rev-vdW-DF2 run on Mo(NMe2)4 adsorbed on bare Co(0001), molecular adsorption, coverage 0.68 nm⁻² finished: shortest Mo-Co bond length between adsorbate and surface = 2.42 Å